Computed values

## a-Ga$_2$O$_3$, O atom (bonded to 3 Ga; 3.44 Å from the defect) at an O vacancy (charge +2; the missing O was bonded to 3 Ga; nearest metals Ga at 1.9 Å, Ga at 2.4 Å, Ga at 2.7 Å, Ga at 3.0 Å and Ga at 3.2 Å)
HSE06 on r2SCAN geometries results
remark: such values missed their lab check; a learned potential made the glass
¹⁷O C_Q: 6.17 MHz

## α-quartz SiO$_2$, complex of a hafnium substitutional on silicon and a sulfur substitutional on oxygen (HfSi–SO), most stable configuration of each charge state
DFT-HSE06 results
remark: not checked against measurements
relaxation volume in charge state 0: 45.8 Å^3
slope of the defect formation energy versus biaxial strain in the (001) plane (tensile positive) for charge state 0: -175 meV/%
lowest slope of formation energy vs. tensile strain among defect orientations, uniaxial stress along [100], charge 0: -121 meV/%
maximum ∂E$_{form}$/∂ε over orientations, uniaxial tension along [100] with lateral relaxation, charge state 0: -17 meV/%